DFT-r2SCAN gives Hf2N2IBr (space group P21/m) a magnetic moment of 0.00 μB per atom.

DFT-r2SCAN gives LiLa2CuO6 (space group R-3) a magnetic moment of 0.00 μB per atom.

an optimally tuned hybrid (PBE-based) gives alpha-lithium aluminate (space group R-3m) a computed excess of the least direct gap over the band gap, by the optimally tuned hybrid of 0.10 eV, a tuned share of exact exchange at short range of 35.6 % and a spread of the Wannier function that it's tuned on of 0.85 Å².

r2SCAN+rVV10 gives YCuS2 (space group C2/m) a density of 4.49 g/cm³, an energy above competing phases of 57 meV/atom and a cohesive energy of 5.22 eV/atom.